{"compound": "Ge5S6", "space_group": "F-43m", "method": "r2SCAN meta-GGA", "formation energy [eV per atom]": -0.30}
{"compound": "Zr8O15", "space_group": "P1", "method": "r2SCAN meta-GGA", "formation energy [eV per atom]": -3.62}
{"compound": "GeAsSe", "space_group": "Pnna", "method": "Boltzmann equation in r²SCAN+rVV10", "share of the lattice thermal conductivity that is tunnelling between modes at 300 K by the Boltzmann equation in r2SCAN [%]": 3.00, "ratio of the best direction's lattice thermal conductivity to the worst's at 300 K by the Boltzmann equation in r2SCAN": 6.61, "lattice thermal conductivity in its worst direction at 300 K by the Boltzmann equation in r2SCAN [W/(m K)]": 0.79, "mean width of the phonons, as a share of their frequency, at 300 K by the Boltzmann equation in r2SCAN [%]": 0.80, "mean lattice thermal conductivity at 300 K by the Boltzmann equation in r2SCAN [W/(m K)]": 3.60}
{"compound": "Hf2BiS (10-11)", "space_group": "P63/mmc", "method": "r2SCAN meta-GGA", "work function [eV]": 3.91}